DFT results

Q: What does PET-OMat-S (machine-learned potential) give for Nb3AsP2 (space group P-6m2, No. 187)?
A: The incompressibility is 177 GPa.

Q: What does hybrid DFT (HSE06) give for PdPtSe2 (space group Pmmm, No. 47) (remark: doubtful: it includes the strain energy of another functional's geometry)?
A: The formation energy per atom is -0.52 eV per atom.

Q: What does DFT (r2SCAN) give for SrNiRuGe2 (space group I-4m2)?
A: The DOS within ~0.2 eV of E_F is 0.324 states/eV per atom.

Task: estimate the r²SCAN+D3(BJ)-ATM result for Au3Tl2InO6 (space group C2/m, No. 12).
Answer: V/N 15.7 A^3/atom

Q: What does hybrid DFT (HSE06) give for Mg2CoSn (space group P63/mmc, No. 194) (uniaxial strain ε = -2% along [11-20])?
A: The V/N is 17.8 A^3/atom.

Task: estimate the DFT (r2SCAN) result for CsAgO2 (space group C2/c, No. 15) (remark: doubtful).
Answer: effective mass of electrons 2.32 m_e

Task: estimate the DFT (r2SCAN) result for ScZrGe2As2 (space group P4mm) (remark: without LO-TO splitting).
Answer: maximum zone-center phonon frequency (no LO-TO splitting) 247 1/cm

Q: What does DFT (r2SCAN) give for BaScCuTe3 (space group P21/m, No. 11)?
A: The density ρ is 5.636 g/cm^3, the average distance from each atom to its closest neighbor is 2.884 Å, the length of lattice vector a is 9.140 Å, the unit cell dimension b is 4.327 Å, the c is 9.762 Å and the β (conventional cell) is 106.3 °.